We ran HISS on an O vacancy near the interface of HfO2/SiO2 on Si(001) (0.4 Å into the amorphous SiO2 from interface 3, the second interface of SiO2 with HfO2, at a site bonded to 2 Hf + 1 Si) (remark: one site in one model; a metastable level in HSE06; not converged with the cell's size; the same calculation in HSE06 missed its lab check) and found that its transition level above valence band of Si (+2/+1) is 1.15 eV.

We ran HISS on interstitial H near the SiO2/Si(111) interface (host a-SiO2, depth from interface 2: 0.8 Å, bonded neighbors: 1 O at q = +1, 1 Si at q = -1) (remark: one site in one model; the same calculation in HSE06 missed its lab check) and found that its transition level above valence band of Si (+1/-1) is 0.95 eV.

When a Si dangling bond (backed by three Si, a centre of the Pb family) with B in place of the Si near the interface of Si4O5N2 on Si(001) (depth in Si = 0.9 Å, relative to interface 1) is calculated with r2SCAN meta-GGA (remark: one site in one model; the same calculation in HSE06 missed its lab check), the transition level above valence band of Si (0/-1) is 0.42 eV.